At the r²SCAN+U level, CaCuGeO4·H2O (space group P21/c) shows a calculated direct gap Eg^dir of 2.52 eV. At the hybrid DFT (HSE06) level, Li2NH (space group Pnma) shows a calculated direct gap Eg^dir of 3.75 eV and a calculated fundamental gap including spin–orbit effects of 3.75 eV.